Calculated properties

Calculations on Zr$_{2}$Ni$_{3}$Al$_{5}$ in Cmc2$_{1}$ with r²SCAN yield a mean Bader basin volume V$_{Bader}$ of Zr of 14.6 Å3, a mean Bader basin volume V$_{Bader}$ of Ni of 24.5 Å3 and a mean Bader basin volume V$_{Bader}$ of Al of 9.6 Å3.
With r²SCAN, we obtain for Y$_{3}$ZnAl$_{2}$ in P-3m1 a mean Bader basin volume V$_{Bader}$ of Y of 17.7 Å3, a mean Bader basin volume V$_{Bader}$ of Zn of 25.7 Å3 and a mean Bader basin volume V$_{Bader}$ of Al of 30.3 Å3.
With r²SCAN, we obtain for Mg$_{2}$HfZr$_{3}$N$_{6}$ in C2/m a mean Bader basin volume V$_{Bader}$ of Mg of 4.8 Å3, a mean Bader basin volume V$_{Bader}$ of Hf of 10.8 Å3, a mean Bader basin volume V$_{Bader}$ of Zr of 11.0 Å3 and a mean Bader basin volume V$_{Bader}$ of N of 14.1 Å3.
Calculations on C$_{6}$H$_{2}$ClLi$_{2}$N$_{9}$ in P1 with r2SCAN+rVV10 yield a mean Bader basin volume V$_{Bader}$ of Li of 3.5 Å3, a mean Bader basin volume V$_{Bader}$ of C of 4.7 Å3, a mean Bader basin volume V$_{Bader}$ of N of 14.9 Å3, a mean Bader basin volume V$_{Bader}$ of H of 3.0 Å3 and a mean Bader basin volume V$_{Bader}$ of Cl of 34.3 Å3.
With r²SCAN, we obtain for YAuZn in P6$_{3}$/mmc a mean Bader basin volume V$_{Bader}$ of Y of 15.5 Å3, a mean Bader basin volume V$_{Bader}$ of Au of 28.8 Å3 and a mean Bader basin volume V$_{Bader}$ of Zn of 17.3 Å3.
Calculations on Ce$_{2}$RhN$_{3}$ in Immm with r²SCAN yield a mean Bader basin volume V$_{Bader}$ of Ce of 16.4 Å3, a mean Bader basin volume V$_{Bader}$ of Rh of 15.0 Å3 and a mean Bader basin volume V$_{Bader}$ of N of 11.8 Å3.
With r²SCAN, we obtain for NbWMo$_{2}$ in Fm-3m a mean Bader basin volume V$_{Bader}$ of Nb of 14.0 Å3, a mean Bader basin volume V$_{Bader}$ of W of 17.9 Å3 and a mean Bader basin volume V$_{Bader}$ of Mo of 16.4 Å3.
With r²SCAN, we obtain for Ba3CdGe2O8 in P-3m1 a mean Bader basin volume V$_{Bader}$ of Ba of 23.8 Å3, a mean Bader basin volume V$_{Bader}$ of Cd of 13.3 Å3, a mean Bader basin volume V$_{Bader}$ of Ge of 7.8 Å3 and a mean Bader basin volume V$_{Bader}$ of O of 15.3 Å3.
Calculations on D022 VPt$_{3}$ with r²SCAN yield a mean Bader basin volume V$_{Bader}$ of V of 9.1 Å3 and a mean Bader basin volume V$_{Bader}$ of Pt of 16.6 Å3.
Calculations on Hf$_{3}$Cu$_{4}$Ga$_{2}$ in C2/m with r²SCAN yield a mean Bader basin volume V$_{Bader}$ of Hf of 14.5 Å3, a mean Bader basin volume V$_{Bader}$ of Cu of 15.8 Å3 and a mean Bader basin volume V$_{Bader}$ of Ga of 17.4 Å3.
Calculations on Ti$_{2}$Nb$_{4}$Mo$_{3}$ in P-3m1 with r²SCAN yield a mean Bader basin volume V$_{Bader}$ of Ti of 11.2 Å3, a mean Bader basin volume V$_{Bader}$ of Nb of 17.2 Å3 and a mean Bader basin volume V$_{Bader}$ of Mo of 19.9 Å3.
With r²SCAN, we obtain for SrMgF$_{4}$ in Cmcm a mean Bader basin volume V$_{Bader}$ of Sr of 17.6 Å3, a mean Bader basin volume V$_{Bader}$ of Mg of 4.3 Å3 and a mean Bader basin volume V$_{Bader}$ of F of 14.8 Å3.
Calculations on Cs$_{3}$Pu$_{4}$Br$_{12}$ in Im-3 with r2SCAN+U yield a mean Bader basin volume V$_{Bader}$ of Cs of 42.8 Å3, a mean Bader basin volume V$_{Bader}$ of Pu of 24.3 Å3 and a mean Bader basin volume V$_{Bader}$ of Br of 43.5 Å3.
With r2SCAN+rVV10, we obtain for AgGaTeSe in I2$_{1}$2$_{1}$2$_{1}$ a mean Bader basin volume V$_{Bader}$ of Ag of 23.9 Å3, a mean Bader basin volume V$_{Bader}$ of Ga of 16.3 Å3, a mean Bader basin volume V$_{Bader}$ of Te of 37.7 Å3 and a mean Bader basin volume V$_{Bader}$ of Se of 30.9 Å3.
With r²SCAN, we obtain for Sr$_{2}$CuZrS$_{5}$ in Cmc2$_{1}$ a mean Bader basin volume V$_{Bader}$ of Sr of 18.2 Å3, a mean Bader basin volume V$_{Bader}$ of Cu of 12.8 Å3, a mean Bader basin volume V$_{Bader}$ of Zr of 12.6 Å3 and a mean Bader basin volume V$_{Bader}$ of S of 27.9 Å3.
Calculations on Ag2Ru2O7 in Fd-3m with r²SCAN yield a mean Bader basin volume V$_{Bader}$ of Ag of 15.3 Å3, a mean Bader basin volume V$_{Bader}$ of Ru of 9.6 Å3 and a mean Bader basin volume V$_{Bader}$ of O of 11.2 Å3.
Calculations on LiIrGa2 in Fm-3m with r²SCAN yield a mean Bader basin volume V$_{Bader}$ of Li of 3.1 Å3, a mean Bader basin volume V$_{Bader}$ of Ir of 23.7 Å3 and a mean Bader basin volume V$_{Bader}$ of Ga of 14.0 Å3.
With r²SCAN, we obtain for Sr$_{2}$LaMg in P4mm a mean Bader basin volume V$_{Bader}$ of Sr of 37.7 Å3, a mean Bader basin volume V$_{Bader}$ of La of 51.2 Å3 and a mean Bader basin volume V$_{Bader}$ of Mg of 46.1 Å3.
Calculations on Rb4CdCl6 in R-3c with r2SCAN+rVV10 yield a mean Bader basin volume V$_{Bader}$ of Rb of 27.5 Å3, a mean Bader basin volume V$_{Bader}$ of Cd of 15.8 Å3 and a mean Bader basin volume V$_{Bader}$ of Cl of 33.7 Å3.
Calculations on YNiIn$_{6}$ in P4/mmm with r²SCAN yield a mean Bader basin volume V$_{Bader}$ of Y of 20.4 Å3, a mean Bader basin volume V$_{Bader}$ of Ni of 15.9 Å3 and a mean Bader basin volume V$_{Bader}$ of In of 25.5 Å3.
With r2SCAN+rVV10, we obtain for C12H13CdCl2N5 in P-1 a mean Bader basin volume V$_{Bader}$ of Cd of 17.7 Å3, a mean Bader basin volume V$_{Bader}$ of C of 9.9 Å3, a mean Bader basin volume V$_{Bader}$ of N of 12.0 Å3, a mean Bader basin volume V$_{Bader}$ of H of 6.0 Å3 and a mean Bader basin volume V$_{Bader}$ of Cl of 32.1 Å3.
With r²SCAN, we obtain for AgGa$_{4}$ in Cmcm a mean Bader basin volume V$_{Bader}$ of Ag of 19.1 Å3 and a mean Bader basin volume V$_{Bader}$ of Ga of 18.6 Å3.
Calculations on AgZn$_{2}$AlSe$_{4}$ in I-42m with r²SCAN yield a mean Bader basin volume V$_{Bader}$ of Ag of 23.1 Å3, a mean Bader basin volume V$_{Bader}$ of Zn of 14.8 Å3, a mean Bader basin volume V$_{Bader}$ of Al of 6.3 Å3 and a mean Bader basin volume V$_{Bader}$ of Se of 32.6 Å3.
With r2SCAN+U, we obtain for Sr2TiF7 in P21/c a mean Bader basin volume V$_{Bader}$ of Sr of 15.7 Å3, a mean Bader basin volume V$_{Bader}$ of Ti of 8.3 Å3 and a mean Bader basin volume V$_{Bader}$ of F of 13.5 Å3.
With r²SCAN, we obtain for Ba2P2TeO9 in P-1 a mean Bader basin volume V$_{Bader}$ of Ba of 24.2 Å3, a mean Bader basin volume V$_{Bader}$ of P of 2.8 Å3, a mean Bader basin volume V$_{Bader}$ of Te of 18.5 Å3 and a mean Bader basin volume V$_{Bader}$ of O of 15.7 Å3.
Calculations on C$_{8}$H$_{6}$F$_{3}$NO in P-1 with r2SCAN+rVV10 yield a mean Bader basin volume V$_{Bader}$ of C of 9.0 Å3, a mean Bader basin volume V$_{Bader}$ of H of 4.8 Å3, a mean Bader basin volume V$_{Bader}$ of O of 16.9 Å3, a mean Bader basin volume V$_{Bader}$ of N of 15.9 Å3 and a mean Bader basin volume V$_{Bader}$ of F of 15.3 Å3.
With r²SCAN, we obtain for Ti$_{2}$W$_{4}$Al$_{3}$C$_{3}$ in C2/c a mean Bader basin volume V$_{Bader}$ of Ti of 9.4 Å3, a mean Bader basin volume V$_{Bader}$ of W of 17.7 Å3, a mean Bader basin volume V$_{Bader}$ of Al of 13.3 Å3 and a mean Bader basin volume V$_{Bader}$ of C of 9.8 Å3.
With r²SCAN, we obtain for Ti$_{5}$TaFe$_{6}$ in Cmmm a mean Bader basin volume V$_{Bader}$ of Ti of 9.7 Å3, a mean Bader basin volume V$_{Bader}$ of Ta of 14.6 Å3 and a mean Bader basin volume V$_{Bader}$ of Fe of 15.8 Å3.
Calculations on SrCu$_{2}$AgSb$_{2}$ in P-3m1 with r²SCAN yield a mean Bader basin volume V$_{Bader}$ of Sr of 20.4 Å3, a mean Bader basin volume V$_{Bader}$ of Cu of 14.9 Å3, a mean Bader basin volume V$_{Bader}$ of Ag of 17.8 Å3 and a mean Bader basin volume V$_{Bader}$ of Sb of 32.5 Å3.
Calculations on VSe$_{3}$ in P2$_{1}$/m with r2SCAN+rVV10 yield a mean Bader basin volume V$_{Bader}$ of V of 9.5 Å3 and a mean Bader basin volume V$_{Bader}$ of Se of 23.7 Å3.
Calculations on LiErS$_{2}$ in R-3m with r²SCAN yield a mean Bader basin volume V$_{Bader}$ of Li of 3.9 Å3, a mean Bader basin volume V$_{Bader}$ of Er of 14.4 Å3 and a mean Bader basin volume V$_{Bader}$ of S of 30.6 Å3.
Calculations on SrNi$_{2}$V$_{2}$O$_{8}$ in I4$_{1}$cd with r2SCAN+U yield a mean Bader basin volume V$_{Bader}$ of Sr of 17.0 Å3, a mean Bader basin volume V$_{Bader}$ of Ni of 8.5 Å3, a mean Bader basin volume V$_{Bader}$ of V of 7.4 Å3 and a mean Bader basin volume V$_{Bader}$ of O of 13.2 Å3.